gaseous (SiMe2OMe)2O⁻, doublet, in loosely held pieces, anion of: 1,3-dimethoxytetramethyldisiloxane; ωB97X-D3(BJ) (remark: the ion is at best metastable); zero-point energy 6.289 eV
gaseous Ti(NH2)3(NMe2), name: triamido(dimethylamido)titanium; ωB97X-D3(BJ); zero-point energy 4.257 eV
gaseous BMe(NMe3)⁺, doublet, cation of: methyl(trimethylamine)boron; ωB97X-D3(BJ); zero-point energy 4.449 eV
gaseous MnMe2⁻, quintet, anion of: dimethylmanganese; ωB97X-D3(BJ); zero-point energy 1.802 eV
gaseous SnH2(NH2)⁻, singlet, anion of: amidodihydridotin; ωB97X-D3(BJ); zero-point energy 0.976 eV; lowest vibrational frequency in the harmonic approximation 187 cm⁻¹; highest harmonic frequency 3589 cm⁻¹
gaseous SnMe(OH)2, name: dihydroxo(methyl)tin; ωB97X-D3(BJ); zero-point energy 1.676 eV
gaseous SiCpMe3⁺, doublet, cation of: (cyclopentadienyl)trimethylsilane; ωB97X-D3(BJ); zero-point energy 5.315 eV
gaseous RuF⁻, quintet, anion of: ruthenium monofluoride; ωB97X-D3(BJ); zero-point energy 0.027 eV; harm. freq. 441 cm⁻¹